Computed values

Calculations on substitutional indium (In_Al) near the interface in an amorphous Al<sub>2</sub>O<sub>3</sub>-on-InGaZn<sub>4</sub>O<sub>7</sub> stack, both layers amorphous (within a-Al<sub>2</sub>O<sub>3</sub>, 0.3 Å beyond interface 2, first shell of 4 O) with HSE06 (remark: one site in one model; shallow levels aren't counted) yield a stable charge across the gap of amorphous InGaZn4O7 of 0.00 e.